{"formula": "RbBeCl3", "sg": "#12", "xc": "HISS", "calculated widest band gap in the vicinity of the Fermi level [eV]": 7.681, "calculated E_gap (HOMO-LUMO) [eV]": 7.681}
{"formula": "CdZnO2(110) slab", "sg": "#36", "case": "9.1 Å film", "xc": "HSE06", "remark": "doubtful: the cells may differ in a second way, such as a distortion that only some of them made, so their differences needn't come from the stated change", "specific surface energy [J/m²]": 0.76}
{"formula": "In5GaAl2As8", "sg": "#38", "xc": "PBEsol", "calculated energy band gap [eV]": 0.17}
{"formula": "Nb2CN(11-20) slab", "sg": "#187", "case": "4.5 Å film", "xc": "HSE06", "work function φ [eV]": 4.00}